Within PBEsol, Na2AgScCl6 (space group R-3, #148) is found to have a CBM effective mass of 1.40 m0.
SrSbAsO6 (space group P312, #149) was studied in HSE06, where its CBM effective mass equals 0.42 m0.
Sr3NF3 (space group Pm-3m, #221) was studied in PBEsol, where its CBM effective mass equals 0.39 m0.
Li2N3Br (space group P4/mbm, #127) was studied in optB88-vdW (remark: doubtful), where its CBM effective mass equals 0.70 m0.
Within r2SCAN, CsRbCdZrO4 (space group I-4, #82) is found to have a CBM effective mass of 0.51 m0.
CsH2SI (space group Pmma, #51) was studied in r2SCAN, where its CBM effective mass equals 0.47 m0.
Zn2GeSiSb3As (space group P1) was studied in r2SCAN, where its CBM effective mass equals 0.14 m0.
SrCaSn (space group F-43m, #216) was studied in HSE06, where its CBM effective mass equals 0.43 m0.
Ga5PAs4 (space group I-4m2) was studied in PBEsol, where its CBM effective mass equals 0.04 m0.
CsBiTe2 (space group R3m, #160) was studied in r2SCAN, where its CBM effective mass equals 0.17 m0.
TlHBr (space group Immm, #71) was studied in PBEsol (remark: doubtful), where its CBM effective mass equals 0.57 m0.
Si2STeSe2 (space group Cm, #8) was studied in vdW-DF2, where its CBM effective mass equals 0.70 m0.
VNO5 (space group P4/nmm) was studied in BEEF-vdW, where its CBM effective mass equals 2.87 m0.
BaZrWO6 (space group P312, #149) was studied in LDA, where its CBM effective mass equals 2.01 m0.
half-Heusler TiCoAs was studied in OFR2, where its CBM effective mass equals 2.71 m0.
Within r2SCAN, Fr2Li3Cl5 (space group C2/m, #12) is found to have a CBM effective mass of 0.41 m0.
Within r2SCAN, Li3TaSe4 (space group P-43m) (remark: doubtful) is found to have a CBM effective mass of 1.64 m0.
Within mBJ, Mg2Cd2SeS3 (space group Imm2) (remark: doubtful) is found to have a CBM effective mass of 0.35 m0.
KPbIrH6 (space group F-43m, #216) was studied in r²SCAN+rVV10, where its CBM effective mass equals 0.52 m0.
Sn7S2SeTe4 (space group R3m, #160) was studied in r2SCAN (remark: doubtful: the gap is so narrow that the bands may be inverted), where its CBM effective mass equals 0.17 m0.
Rb2CaCdF6 (space group Fm-3m, #225) was studied in rev-vdW-DF2, where its CBM effective mass equals 0.54 m0.
Within vdW-DF2, Rb2Li2HfSe4 (space group C222) is found to have a CBM effective mass of 0.55 m0.
Within r²SCAN+SOC, rock salt CsF is found to have a CBM effective mass of 0.42 m0.
Mg2SnGeO6 (space group C2/m, #12) was studied in r²SCAN-L, where its CBM effective mass equals 0.28 m0.
Within WC, MgZrIrIn (space group F-43m, #216) is found to have a CBM effective mass of 1.08 m0.
Cd4MgSe2Te3 (space group R3m, #160) was studied in EV93, where its CBM effective mass equals 0.13 m0.
Within r2SCAN, Cd2AsP3 (space group C2) is found to have a CBM effective mass of 0.29 m0.
LuScSi2O7 (space group C2, #5) was studied in PBEsol, where its CBM effective mass equals 2.03 m0.
GeBi4STe6 (space group P-3m1) was studied in HSE06, where its CBM effective mass equals 0.22 m0.
In3GaAlN5 (space group R3m, #160) was studied in PBEsol (remark: doubtful: the gap is so narrow that the bands may be inverted), where its CBM effective mass equals 0.04 m0.
Within HSE06, Li2LaInO4 (space group I-42m, #121) is found to have a CBM effective mass of 0.51 m0.
Within r²SCAN+D3(BJ), CsKGaInCl6 (space group R3) is found to have a CBM effective mass of 0.41 m0.